Calculated properties

| Compound | Space group | Theory | Remark | net magnetic moment μ [μ_B/atom] |
|---|---|---|---|---|
| tetragonal Y<sub>4</sub>ZrRh<sub>5</sub> | P4/mmm, No. 123 | DFT-r2SCAN | - | 0.0 |
| triclinic MnGa<sub>2</sub> | P-1, No. 2 | r2SCAN+rVV10 | - | 0.0 |
| monoclinic CuZnGaSe<sub>3</sub> | Cm, No. 8 | r2SCAN+rVV10 | - | 0.0 |
| orthorhombic DyTcFe | Imma, No. 74 | DFT-r2SCAN | 4f moments left out | 0.0 |
| cubic Y<sub>4</sub>Ir<sub>7</sub>Ga<sub>6</sub> | Im-3m, No. 229 | DFT-r2SCAN | - | 0.0 |
| rhombohedral Zr<sub>2</sub>Mo<sub>2</sub>C<sub>3</sub> | R-3m, No. 166 | DFT-r2SCAN | - | 0.0 |
| triclinic BaSc<sub>2</sub>(TeO<sub>3</sub>)<sub>4</sub> | P-1, No. 2 | r2SCANh | - | 0.0 |
| CoPd2Te2 | Ibam | DFT-r2SCAN | the magnetic order is undecided | 0.0 |
| monoclinic Sr<sub>2</sub>Ir<sub>2</sub>Ge | C2/c, No. 15 | DFT-r2SCAN | - | 0.0 |
| BaYCuTe3 | Cmcm | DFT-r2SCAN | - | 0.0 |
| tetragonal Ga<sub>2</sub>CS | I-42d, No. 122 | DFT-r2SCAN | - | 0.0 |
| orthorhombic Zr<sub>2</sub>TiO<sub>6</sub> | Pbcn, No. 60 | DFT-r2SCAN | - | 0.0 |
| rhombohedral BaAl<sub>2</sub>Sb<sub>2</sub>O<sub>7</sub> | R32, No. 155 | DFT-r2SCAN | - | 0.0 |
| tetragonal BeHgSi<sub>2</sub>P<sub>4</sub> | I-4, No. 82 | r2SCANh | - | 0.0 |
| monoclinic Bi<sub>2</sub>Te<sub>2</sub>O<sub>7</sub> | C2/m, No. 12 | DFT-HSE06 | - | 0.0 |
| Mg2Ga2Se4S | P-3m1 | vdW-DF3-opt2 | - | 0.0 |
| Zr6P2O | C2/m | DFT-r2SCAN | - | 0.0 |
| Ba3Pt4As4 | Immm | DFT-r2SCAN | - | 0.0 |
| Ni3N | P6322 | DFT-r2SCAN | - | 0.0 |
| NaInGe2O6 | C2/c | r2SCAN+rVV10 | - | 0.0 |
| tetragonal Ba<sub>3</sub>O<sub>2</sub> | I4<sub>1</sub>md, No. 109 | DFT-r2SCAN | - | 0.0 |
| rhombohedral In<sub>6</sub>MoO<sub>12</sub> | R-3, No. 148 | DFT-r2SCAN | - | 0.0 |
| monoclinic Mg<sub>2</sub>Ge<sub>3</sub>O<sub>8</sub> | C2/m, No. 12 | DFT-HSE06 | - | 0.0 |
| monoclinic BaRh<sub>2</sub>Si<sub>9</sub> | C2/c, No. 15 | HSEsol | - | 0.0 |
| monoclinic MnVO<sub>4</sub> | C2/c, No. 15 | r2SCANh | - | 0.0 |
| monoclinic In<sub>3</sub>AsP<sub>2</sub> | Cc, No. 9 | DFT-HSE06 | - | 0.0 |
| rhombohedral Sc<sub>3</sub>InSe<sub>6</sub> | R3, No. 146 | DFT-r2SCAN | - | 0.0 |
| orthorhombic Sc<sub>2</sub>SeS<sub>2</sub> | Fddd, No. 70 | r2SCAN+rVV10 | - | 0.0 |
| monoclinic Ca<sub>2</sub>GaGeN | P2<sub>1</sub>/m, No. 11 | DFT-r2SCAN | - | 0.0 |
| triclinic Li<sub>7</sub>Nb<sub>8</sub>O<sub>24</sub> | P1, No. 1 | DFT-r2SCAN | the magnetic order is undecided | 0.0 |
| tetragonal YZr<sub>4</sub>Ru<sub>5</sub> | P4/mmm, No. 123 | DFT-r2SCAN | - | 0.0 |
| orthorhombic K<sub>2</sub>CuP | Cmcm, No. 63 | DFT-HSE06 | - | 0.0 |